Simulation summary

Si-I, Al-vacancy complex (Al_Si–V_Si), charge 0, spin 1/2, about C2h symmetry, nucleus: Si with 3 Si at 2.36 to 2.40 Å and 1 Al at 2.77 Å, with the most spin, mean of 2 alike by PBEsol on HSE06 geometries (remark: sensitive to the k-mesh; the isotropic part lacks core polarization) -> isotropic ²⁹Si hyperfine coupling a -128 MHz, axial ²⁹Si hyperfine coupling b (A∥ = a + 2b) -14.4 MHz